HSE06 + spin-orbit coupling run on W3MoSe4S4 [P3m1], holes finished: Seebeck coefficient at 900 K and a carrier concentration of 1e+18 cm⁻³ = 468 μV K⁻¹, Seebeck coefficient at 900 K and a carrier concentration of 1e+19 cm⁻³ = 348 μV K⁻¹, Seebeck coefficient at 900 K and a carrier concentration of 1e+20 cm⁻³ = 177 μV K⁻¹, Seebeck coefficient at 900 K and a carrier concentration of 1e+21 cm⁻³ = 89 μV K⁻¹